We ran DFT-HSE06 on monoclinic SnPb$_{3}$O$_{8}$ (Pm) and found that its calculated energy band gap is 0.84 eV.
When Al2 Ga1 In1 Sb4 (Cm, #8) is calculated with GAM, the hole effective mass m$_{h}$* harmonically averaged over directions is 0.093 mₑ.
When tetragonal CaAuZn$_{2}$Ge (I4mm) is calculated with DFT-PBEsol, the volume per atom is 18.9 Å3/atom.
When CdInGaSe2Te2 (C2) is calculated with DFT-r2SCAN, the calculated direct gap E$_{g}$,dir is 1.412 eV.
We ran MACE-MPA-0 (machine-learned potential) on Sc2Fe2Al (Immm) and found that its bulk modulus B is 91 GPa.
When orthorhombic PbCd$_{2}$S$_{3}$ (Imm2) is calculated with TPSS (remark: doubtful: it includes the strain energy of another functional's geometry), the E$_{form}$ is -0.50 eV per atom.
When WMoRu3Rh3 (Amm2) is calculated with DFT-PBEsol, the bulk modulus B is 326 GPa.
We ran r²SCAN+D3(BJ) on triclinic C$_{2}$FNO (P$\bar{1}$) (remark: doubtful) and found that its hole effective mass m$_{h}$* harmonically averaged over directions is 7.024 mₑ.
We ran DFT-r2SCAN on B2 RhAl (Pm$\bar{3}$m) (ε$_{biax}$ = +1% in the (111) plane) and found that its lowest optical phonon frequency at Γ (imaginary shown as negative) is 273.2 cm^-1.
When orthorhombic CsRb$_{3}$Co$_{2}$O$_{4}$ (Amm2) is calculated with DFT-r2SCAN, the lowest optical phonon frequency at Γ (imaginary shown as negative) is 39.75 cm^-1.
We ran DFT-r2SCAN on monoclinic ordered KTe$_{0.5}$S$_{1.5}$ (Cc) and found that its bulk modulus B is 15 GPa.
When orthorhombic Sr$_{3}$Zn$_{4}$ (Immm) is calculated with DFT-r2SCAN, the volume per atom is 28.7 Å3/atom.
We ran N12-SX on cubic SrCaAuP (F$\bar{4}$3m) and found that its lowest optical phonon frequency at Γ (imaginary shown as negative) is 83.12 cm^-1.
We ran DFT-r2SCAN on monoclinic Ba$_{2}$HgO$_{2}$Br$_{2}$ (C2/m) and found that its shortest Ba nearest-neighbour distance is 2.588 Å and its maximum distance from Ba to its first-shell neighbors is 2.634 Å.
When trigonal SrSnV$_{2}$O$_{8}$ (P$\bar{3}$m1) (ε$_{biax}$ = -4.5% in the (11$\bar{2}$0) plane) is calculated with DFT-r2SCAN, the a-axis lattice constant is 5.437 Å, the lattice parameter c is 6.565 Å, the D$_{calc}$ is 4.141 g/cc, the mean nearest-neighbor separation is 1.783 Å, the shortest O nearest-neighbour distance is 1.629 Å and the maximum distance from O to its first-shell neighbors is 1.734 Å.
When monoclinic In$_{2}$GaAlP$_{2}$As$_{2}$ (Cm) is calculated with DFT (LDA), the volume per atom is 23.6 Å3/atom.